According to r²SCAN+rVV10, a neutral Pb-on-Se antisite (Pb_Se) in Pb₇S₅Se₂ (I4/mmm, tetragonal) (28-atom supercell) has a calculated gap between filled and empty levels of 0.000 eV.
According to DFT (r2SCAN), a (001) slab of Pb₂O₃ (lead oxide) (ca. 9 Å thick, outermost lead exchanged for tin) has an ionization potential of 5.6 eV.
At the optB88-vdW level, Mn at the In position (Mn_In) (site 2 of 2) in InVO₄-I (substitution level 1/4) (remark: doubtful: it includes the strain energy of another functional's geometry) shows a substitution energy of 0.0 eV.
According to PET-MAD-S 1.6 (machine-learned potential), W₄AlSe₈ (tungsten aluminum selenide) (F4̄3m, cubic) (remark: without LO-TO splitting) has a highest zone-center phonon of 344 cm-1.
According to DFT-PBEsol, a neutral Al-on-In antisite (site 1 of 2) in In2Ga2Al3N7 (Cm) (28-atom cell, from the pure elements) (remark: doubtful: the cell isn't fully relaxed) has a formation energy of -3.0 eV.
At the hybrid DFT (HSE06) level, Cl substituting for Te in Y2TeSe (P4mm) (1 in 8) shows a substitution energy of 0.2 eV.
According to SevenNet-l3i5 (machine-learned potential), ZrNiCuSi₂ (zirconium nickel copper silicide) (I4̄m2, tetragonal) has a bulk modulus of 161 GPa.
According to hybrid DFT (HSE06), the (110) surface plane of Mg-Y-Pt compound MgYPt₂ (Fm3̄m, cubic) (4.7 Å thick) has a density of states within about 0.2 eV of the Fermi level of 0.342 states/eV per atom.